PET-OMat-S (machine-learned potential) gives AlScLa2O6 (R-3) a C44 of 75.67 GPa, a Poisson's ratio (Hill) of 0.286, a polycrystalline longitudinal sound velocity of 6.779 km s⁻¹, a polycrystalline transverse sound velocity of 3.712 km s⁻¹ and a Debye temperature from elastic constants of 533.6 K.
Stillinger-Weber (force field) predicts that Zn2HgCd2S5 (R3m) has a C44 of 28.60 GPa, a Poisson's ratio (Hill) of 0.306, a polycrystalline longitudinal sound velocity of 4.873 km s⁻¹, a polycrystalline transverse sound velocity of 2.576 km s⁻¹ and a Debye temperature from elastic constants of 302.7 K.
rev-vdW-DF2 gives SnHfS2Se2 (P-3m1) a C44 of 11.37 GPa and a Poisson's ratio (Hill) of 0.227.
PET-OMAD-S (machine-learned potential) predicts that BiSnCu (P6_3mc) has a C44 of 17.14 GPa, a Poisson's ratio (Hill) of 0.378, a polycrystalline longitudinal sound velocity of 2.870 km s⁻¹, a polycrystalline transverse sound velocity of 1.272 km s⁻¹ and a Debye temperature from elastic constants of 148.4 K.